We ran r²SCAN on orthorhombic C1 Cu3 Te1 in Amm2 (keeping the Cu₃CSe lattice) and found that its DOS near EF (about ±0.2 eV) is 0.454 states/eV per atom.

When trigonal ordered Si₀.₅Ge₀.₂₅Sn₀.₂₅ in P3m1 is calculated with HSE (remark: doubtful: the step to a band edge, which was taken from another method's bands, may not hold here), the theoretical VBM–CBM gap is 0.00 eV.